Q: What does rev-vdW-DF2 give for the decomposition of surface-bound CH2C(O)O to surface-bound CHC(O)O and hydrogen adatom on Mo(321) (remark: this method missed its lab check)?
A: The activation energy from the adsorbed reactant is 0.58 eV.

Task: estimate the rev-vdW-DF2 result for the loss of one H atom from adsorbed H2O to the Ru(0001) surface, leaving OH* and H*, at an oxygen precoverage of 11.8 atoms per nm² (surface cell area 1.02 nm²) (remark: this method missed its lab check on clean surfaces' barriers; the layer rearranges into a higher form than its reference, and a lower one may exist).
Answer: activation energy from the adsorbed reactant 1.29 eV

Q: What does RPBE//rev-vdW-DF2 give for the decomposition of surface-bound RhH(CO)2 to surface-bound Rh(CO)2 and hydrogen adatom on Rh(111)?
A: The activation energy from the adsorbed reactant is 0.20 eV.

Task: estimate the optB88-vdW//rev-vdW-DF2 result for the elementary step SiH3SiH2SiH2* → SiH3SiH2* + SiH2* over the Si termination of hexagonal MoSi2(10-11) (remark: the same calculation in rev-vdW-DF2 missed its lab check; a bond is so stretched that an adsorbate may be little more than its pieces; the saddle has no imaginary mode on a rigid slab; a lower path, on which other bonds change too, may exist; the barrier may be far too high, as the path may not begin at the reactant's lowest pose).
Answer: activation energy from the adsorbed reactant 0.47 eV

Q: What does RPBE//rev-vdW-DF2 give for bromine loss from adsorbed SiBr3 (SiBr3* → SiBr2* + Br*) on the Si/Ti-terminated C54-TiSi2(131) slab with bulk axes a < b < c (remark: a reactant or product has no intact minimum; further bonds break past the saddle)?
A: The activation energy from the adsorbed reactant is 0.07 eV.

Q: What does rev-vdW-DF2 give for the reaction OBO* → BO* + O* on Ir(111) (remark: this method missed its lab check)?
A: The activation energy from the adsorbed reactant is 1.52 eV.